Simulation summary

crystal, space group, theory, remark, heat of formation [eV/atom]
monoclinic ScInZr₄N₆, "C2/m, #12", r²SCAN+SOC, doubtful: it includes the strain energy of another functional's geometry, -1.61